Calculated properties

r2SCAN with HSE06 band edges run on Ag1 Al1 Cd2 S4 in I-42m, #121, Cd vacancy defect (VCd), Δμ at the growth limit of lowest defect ΔHf finished: defect formation energy at the valence band maximum (q = +4) = 2.35 eV, defect formation energy at the valence band maximum (q = +2) = 1.63 eV, defect formation energy at the valence band maximum (q = -1) = 2.96 eV, defect formation energy at the valence band maximum (q = -2) = 4.18 eV
r2SCAN+rVV10 with HSE06 band edges run on As2 Ge1 K2 in Ibam, #72, interstitial H (H_i), Δμ at the growth limit of lowest defect ΔHf finished: defect formation energy at the valence band maximum (q = +1) = 0.63 eV